| compound | space group | system | lab value | theory | result |
|---|---|---|---|---|---|
| TlAgSe₂ | Pna2₁ | - | TlAgSe2 (phase not stated): band gap 0.7 eV | HSE06 | theoretical least direct gap 0.08 eV; theoretical band gap with spin-orbit coupling 0.00 eV |
| Na₃SbO | P2₁ | Hᵢ | - | r²SCAN+rVV10, against HSE06's band edges | defect's donor level, below the conduction-band bottom 0.74 eV; defect's acceptor level, above the valence-band top 0.58 eV; defect's deepest level, from the nearer band edge 0.58 eV; formation energy of interstitial H⁺ at the valence-band top 0.75 eV |